When monoclinic NaB<sub>3</sub>O<sub>5</sub> in C2 is calculated with HSE, the energy of formation is -2.42 eV/atom. Experiment gives NaB3O5 (monoclinic, P21/c) a formation enthalpy of -2299.1 kJ/mol (298 K).

When NbOsB in Pmma is calculated with r²SCAN, the energy of formation is -0.57 eV/atom.